Simulation summary

Task: estimate the WC result for Al2O3 in P2_1/c (remark: doubtful: it includes the strain energy of another functional's geometry).
Answer: formation energy -3.02 eV per atom
Experimentally, Al2O3 (phase not stated) has a formation enthalpy of -1676 kJ/mol (298.15 K).

Q: What does MS-B86bl give for RhSn in P6_3/mmc (remark: doubtful: it includes the strain energy of another functional's geometry)?
A: The formation energy is -0.50 eV per atom.

Q: What does r²SCAN give for Cr8C7P in C2?
A: The formation energy is 0.44 eV per atom.

Q: What does vdW-DF-cx give for Ru4Ir4Co in I4/mmm (remark: doubtful: it includes the strain energy of another functional's geometry)?
A: The formation energy is 0.00 eV per atom.

Task: estimate the r²SCAN result for Ca2Ti3PbO10 in P-1.
Answer: formation energy -2.94 eV per atom

Q: What does PET-OMat-S+D3(BJ) (machine-learned potential) give for a freestanding sheet of HfSn2S2Se4 in C2/m (1 layer)?
A: The formation energy is -0.63 eV per atom.

Q: What does PET-OMAD-S (machine-learned potential) give for Mg2La4IrRh5Ga8 in Fmm2 (remark: doubtful: it relaxed to a cell whose proportions differ from the given one's by over 8%)?
A: The formation energy is -0.67 eV per atom.

Task: estimate the r2SCAN+D3(BJ) result for a freestanding sheet of SiTe in Cmc2_1 (1 layer).
Answer: formation energy 0.05 eV per atom